Q: What does r2SCAN meta-GGA give for CaAu6Zn3 (P1)?
A: The calculated bandgap energy is 0.00 eV.

Task: estimate the r2SCAN+U+rVV10 result for CsSnVBr6 (P312).
Answer: calculated bandgap energy 0.63 eV